First-principles data

peroxide state of self-trapped holes (charge +2) in amorphous In-Zn oxide with cation ratio In:Zn = 1:3, mean over sites at the top of the valence band by HSE06 (remark: a learned potential made the glass; not checked against measurements, and a related check on crystals missed) -> transition level ε(2+/0) measured down from the CBM 1.27 eV, transition level ε(2+/0) measured from the VBM 0.79 eV
gaseous Ge(OEt)2, name: diethoxogermanium by B2GP-PLYP-D3(BJ)//ωB97X-D3(BJ) (remark: not checked against measurements) -> first vertical ionization energy 9.55 eV, adiabatic ionisation energy to the rearranged cation 8.59 eV, EA_adiab 0.20 eV, negative-ion vertical detachment energy 0.76 eV
an isolated pair of neutral Al and Se atoms, lowest electronic state found, relative to the separate atoms by scalar-relativistic CCSD(T) (remark: not checked against measurements) -> potential energy of interaction with the atoms 2 Å apart -3.271 eV
a-InGaZnO (In:Ga:Zn = 2:2:1), O atom (bonded to 2 In, 1 Ga and 1 Zn at 1.92 to 2.19 Å), defect-free, quenched sample 5 by LAK on r²SCAN geometries (remark: such values missed their lab check; a learned potential made the glass; the sign means little, as η is near 1) -> nuclear quadrupole coupling constant C_Q of ¹⁷O -1.87 MHz
monoclinic (P21/c) HfO₂ with Sc on 6.25% of cation sites and F on 3.12% of anion sites, stress-free, one quasi-random Hf30Sc2O62F2 cell by r²SCAN+rVV10 -> effective CN of Sc 6.8, mean bond length at Sc sites 2.142 angstrom, effective CN of Hf 6.7, mean bond length at Hf sites 2.125 angstrom, effective CN of O 3.5, mean bond length at O sites 2.125 angstrom
ε-Ti2N (space group P42/mnm), (001) top surface, current in that plane and perpendicular to [100], single crystal with fully diffuse surfaces by r²SCAN + a Boltzmann size-effect model (remark: not checked against measurements; its bulk resistivity comes from a calculation that missed its lab check) -> resistivity at 295 K for a film thickness of 5 nm 61.4 μΩ·cm, resistivity at 295 K for a film thickness of 10 nm 49.3 μΩ·cm, resistivity at 295 K for a film thickness of 20 nm 43.1 μΩ·cm
isolated neutral Zn–Xe atom pair, lowest electronic state found, relative to the separate atoms by scalar-relativistic LDA (remark: not checked against measurements) -> potential energy of interaction with the atoms 0.7 Å apart 761.9 eV, potential energy of interaction with the atoms 0.8 Å apart 461.4 eV, potential energy of interaction with the atoms 0.9 Å apart 280.8 eV, potential energy of interaction with the atoms 1 Å apart 174.4 eV, potential energy of interaction with the atoms 1.1 Å apart 111.6 eV, potential energy of interaction with the atoms 1.2 Å apart 73.40 eV
aqueous cleavage of the Si-O bond of SiF2-O in the ring SiF2O(SiH2O)2 (a cluster model of strained SiO2) by water, 3 further explicit waters, in pure water, associative path by ωB97M-V/SMD//B3LYP-D4 (remark: this method missed its lab check) -> gas-phase electronic contribution to the activation free energy at 25 °C 71.4 kJ mol⁻¹, implicit-solvent correction to the activation free energy at 25 °C -76.2 kJ mol⁻¹, ΔZPVE term in ΔG‡ (25 °C) -3.3 kJ mol⁻¹, ΔH‡_thermal (25 °C, excl. ZPE) -0.7 kJ mol⁻¹, activation entropy term −TΔS‡ at 25 °C 45.2 kJ mol⁻¹
aqueous-phase [Co(N₂H₄)(H₂O)₅]2+, octahedral, quartet, ligand bound by 1 amine N; ligand, in any protonation state: hydrazine by B3LYP-D4/C-PCM with no outer waters -> O–H bond length for the most positively charged H 0.971 angstrom, ZPE 470.7 kJ mol⁻¹, ligancy of Co 6
the gas-phase protolysis TaF5 + HCOOH → Ta(HCOO)F4 + HF by CCSD(T)//ωB97X-D3(BJ) (remark: the same calculation in ωB97M-V missed its lab check on activation energies; the saddle lies below the separated products; its basis overbinds saddles with such heavy atoms, so the barrier is probably too low) -> Δ‡H at 298 K (singlet PES, referenced to separated reactants) -18.9 kJ mol⁻¹
bare Rh(111), C atom (bonded to O and Co, and to 3 Rh of the surface; one of 2 alike) of intact adsorbed dicobalt hexacarbonyl tert-butylacetylene, coverage 1.01 per nm² by r²SCAN+rVV10 (remark: at best metastable, as a reacted form is lower) -> C–O bond length 1.23 angstrom, C–Co bond length 1.95 angstrom, shortest C(adsorbate)–Rh(surface) bond length 2.03 angstrom, largest C(adsorbate)–Rh(surface) bond distance 2.31 angstrom, height above the topmost non-hydrogen atom of the adsorbate-free surface 1.6 angstrom
Si-doped m-HfO₂ (P21/c), 6.25 cat% Si, clamped to the polar phase's (111) plane at 0% biaxial strain, in its own lowest orientation, one quasi-random Hf30Si2O64 cell by r²SCAN+rVV10 (remark: not checked against measurements; the monoclinic phase is strongly distorted) -> mean static k value at fixed strain 24.3, clamped static ε⊥, with the long axis at approx. 55° and the twofold axis at approx. 55° to the film normal and the normal within its acute angle 19.9, mean high-frequency relative permittivity 4.49, lowest eigenvalue of the clamped static dielectric tensor 15.7, intermediate principal static κ at fixed strain 23.0, largest principal static dielectric constant at fixed strain 34.4
Pt/β-Si₃N₄(0001) (single adatom, clean surface) by HSE06+D3(BJ)//r²SCAN+rVV10 (remark: the same calculation in r2SCAN+rVV10 missed its lab check on metal adatoms; the surface is metastable, as it has a lower form) -> ΔE_ads from the free atom (negative = exothermic) -5.280 eV
aqueous conversion of [Bi(H3SiO4)(H2O)7]²⁺ (dodecahedral, singlet, ligand bound by 1 O, protonated at O ×3) to [Bi(H3SiO4)(H2O)6]²⁺ (pentagonal bipyramidal, singlet, ligand bound by 1 O, protonated at O ×3), balanced by liquid water; ligand, in any protonation state: silicate by LC-ωPBE-D3(BJ)/SMD//B3LYP-D4 with no outer waters (remark: not checked against measurements) -> standard Gibbs free energy change at 25 °C 0.4 kJ mol⁻¹
the reaction CH3CHCH* → CH3CCH* + H* on Hf/N-terminated HfN(100) by r²SCAN+rVV10//rev-vdW-DF2 (remark: the same calculation in rev-vdW-DF2 missed its lab check; the program warned about an electronic state) -> transition-state energy relative to the adsorbed reactant 0.86 eV
a-HfO₂/a-In₂O₃ interface with a nearby oxygen vacancy, 2.6 Å into the amorphous In2O3 from interface 2, total charge +1, reaction: H in the O vacancy → the vacancy + H on a nearby anion by HSE06 + transition-state theory with a kT/h prefactor (remark: one path at one site in one model; may include a change elsewhere in the stack; not checked against measurements) -> lg(kf/s⁻¹), ZPE-corrected, at 125 °C -2.9, lg(kf/s⁻¹), ZPE-corrected, at 400 °C 3.8
gaseous InCl3(AsH3), name: (arsine)trichloroindium by r²SCAN-D4//ωB97X-D3(BJ) (remark: not checked against measurements) -> first vertical ionization energy 10.14 eV, EA (vertical) 0.67 eV, adiabatic electron affinity EA_ad (anion fragments into a weakly bound complex) 2.08 eV, anion VDE (anion is a weakly bound complex of fragments) 3.47 eV
o-HfO₂ (space group Pca2₁), interstitial Cu atom (Cuᵢ), in the lowest form on its migration path by HSE06 (remark: the supercell may bias an open shell's anisotropy; not checked against measurements) -> lowest diagonal component of the elastic dipole tensor in its principal axes, for charge state +2 and a Fermi level at the valence band edge (positive if it swells the crystal) 11.1 eV, middle of the three eigenvalues of the elastic dipole P, charge state q = +2, Fermi level pinned at the VBM, P > 0 for expansion 11.8 eV, maximum principal elastic dipole, charge +2, EF − E_VBM = 0 (positive for expansion) 24.5 eV
an O vacancy with added Cl near the interface of amorphous Al2O3 on amorphous InGaZnO4, 5.1 Å into the amorphous Al2O3 from interface 1 by HSE06 (remark: one site in one model) -> M_tot (spin) for charge state +1 0.00 μB, d_min of the Cl atom (bond to Al, q = +1) 2.256 angstrom, IAO atomic charge of Cl for the defect in charge state +1 -0.07 e
isolated neutral Li–Mo atom pair, lowest electronic state found, classical scattering by the repulsive part of the potential, by centre-of-mass energy by scalar-relativistic r²SCAN (remark: not checked against measurements) -> diffusion cross section at 100 eV 1.98 Å², diffusion cross section at 300 eV 1.02 Å², diffusion cross section at 1000 eV 0.441 Å², diffusion cross section at 3000 eV 0.167 Å²
wurtzite GaN (space group P63mc), Cl on N's site by DD-RSH-CAM + a hydrogenic model with r²SCAN's band mass -> transition level ε(2+/+) measured from the VBM 3.52 eV, transition level ε(2+/+) measured down from the CBM 0.11 eV, transition level ε(+/0) measured from the VBM 3.61 eV, transition level ε(+/0) measured down from the CBM 0.03 eV
ε-H₂Ti by RPBE//rev-vdW-DF2 (remark: not checked against measurements) -> Gibbs free energy of formation at 200 °C from solid Ti and H₂ gas at 1 bar (harmonic approximation) -0.137 eV per atom, Gibbs free energy of formation at 300 °C from solid Ti and H₂ gas at 1 bar (harmonic approximation) -0.087 eV per atom, Gibbs free energy of formation at 400 °C from solid Ti and H₂ gas at 1 bar (harmonic approximation) -0.037 eV per atom
an O vacancy in amorphous InGaZnO4 (cooled at 270 K/ps), 168-atom sample no. 2 by HSE06 (relaxed in HSE06) + transition-state theory with r²SCAN prefactors (remark: a learned potential made the glass; not checked against measurements; corrected for the glass's own relaxation) -> common logarithm of the defect's diffusion coefficient in cm² s⁻¹, charge state +2, 100 °C -20.5, common logarithm of the defect's diffusion coefficient in cm² s⁻¹, charge state +2, 200 °C -15.8, common logarithm of the defect's diffusion coefficient in cm² s⁻¹, charge state +2, 300 °C -12.9, common logarithm of the defect's diffusion coefficient in cm² s⁻¹, charge state +2, 400 °C -11.0
Ta substituting for Ti at the 180° domain wall on (100) in tetragonal BaTiO₃, with a and b clamped to SrTiO3, charge +1, defect at (0.5, 0.5, 0.5) of the non-polar parent's cell, one defect per 65 Å² of wall by PBEsol on r²SCAN+rVV10 geometries (remark: not checked against measurements; uncorrected for its images' field, which can attract the wall) -> defect–domain-wall binding energy (positive = attractive) 0.007 eV, energy difference between the two domains (absolute value) 0.000 eV
bare (110) face of molybdenum, reaction Ru(EtCp)2 → C14H17Ru* + H* (by C-H scission; Ru(EtCp)2 = bis(ethylcyclopentadienyl)ruthenium) at a full inhibitor layer of pyridine (bound by pyridine → C5H4N* + ½ H2; 4.6 per nm²), less one molecule per cell,, 1.54 nm² cell by r²SCAN+rVV10 (remark: not checked against measurements; the inhibitors move aside, over an unknown barrier) -> transition-state energy referenced to the reactants at infinite separation 0.30 eV, ETS − EIS, with the adsorbed state as initial state (IS) 1.16 eV, ΔETS, inhibited minus uninhibited surface, each at its best site 3.40 eV, energy of the adsorbed products relative to the separated reactants -0.80 eV
the gas-phase ion-pair formation e⁻ + SiOF2 → SiOF⁺ + F⁻ + e⁻ by r²SCAN-D4//ωB97X-D3(BJ) (remark: not checked against measurements) -> Eth (thermochemical, 0 K) 12.97 eV
H interstitial in amorphous Sn-Zn-O (Sn:Zn = 1:2), charge -1, as a hydroxyl whose O is bonded to Zn at 1.94 Å, Zn at 1.98 Å, with the next O 1.82 Å from H by r2SCAN (remark: a learned potential made the glass; this method's wavenumbers just missed their lab check) -> calculated harmonic O-H stretch frequency 3452 1/cm, O-H bond length 0.978 angstrom, QB(H) 0.59 e
dehydrated a-SiO₂ (strained, exposed Si sites, 1.4 free OH nm⁻²), Hf atom (bonded to 3 N and 5 C, and to O of the surface) of intact adsorbed HfCp(NMe2)3, coverage 0.69 per nm² by r²SCAN ΔSCF on r²SCAN+rVV10 geometries (remark: its lab check passed, but had no case like this; one small patch, and a learned potential made the glass; the surface is metastable, as it has a lower form; partly dissociated, with a bond stretched by over 18%; its calibration, in a metal, may not carry over; less sure for a transition metal in a compound) -> Hf 4f7/2 XPS peak position on a binding-energy scale zeroed at the adsorbate-free surface's vacuum level and calibrated with one measured line 22.41 eV
Br loss from TiBr₃* to give TiBr₂* and Br* on the Si-terminated (210) facet of TiSi (axis convention b < c < a) by RPBE//rev-vdW-DF2 (remark: this method puts whole depositions too far uphill) -> reaction energy E_rxn, non-interacting separate adsorbates 0.29 eV
bare bixbyite-type Y₂O₃(111), reaction Y* + Htfac(g) → Y(tfac)* + H* (on O) (tfac = trifluoroacetylacetonate) at a top Y atom (originally bonded to 5 O), 1.94 nm² cell by HSE06-D3(BJ)//r²SCAN+rVV10 (remark: not checked against measurements; a state may be metastable) -> energy of reaction for ligand uptake -3.34 eV
free-standing (111) slab of polar orthorhombic (Pca21) Hf₀.₅Zr₀.₅O₂ with 4 cation layers, polar axis c, Hf and Zr in alternate planes, with 1 × (F⁻ added on the positive face and O replaced by F on the negative face) per 45 Å² cell by r²SCAN+rVV10 (remark: not checked against measurements) -> surface formation energy (mean of both faces, relative to the crystal and free HF and H2O at 0 K) 1.1 J/m^2, energy with respect to the bulk monoclinic (P21/c) phase and isolated HF and H₂O molecules at 0 K 412.0 meV per cation, total energy of the corresponding bulk phase relative to the bulk m-phase (P21/c) 38.7 meV per cation, energy change ΔE on adding charges to the faces of the bare film by uptake of HF and loss of H₂O (per pair, negative when favoured) -3.262 eV, vacuum level difference between the polar faces (positive minus negative) 0.38 eV, ionisation energy minus that of the adsorbate-free film (taken from the bulk valence band edge, mean of both sides) 0.14 eV
hexagonal La₂O₃, native O interstitial (Oᵢ), charge +1, spin 1/2, about Ci symmetry, nucleus: La with 7 O at 2.29 to 2.73 Å, 2.6 Å from the atom with the most spin, mean of 2 alike by r²SCAN on HSE06 geometries (remark: this charge is never the stable one; the isotropic part lacks core polarization) -> isotropic hyperfine constant a_iso of ¹³⁹La -4.17 MHz, anisotropic ¹³⁹La hyperfine coupling constant b (A∥ = a + 2b) 3.59 MHz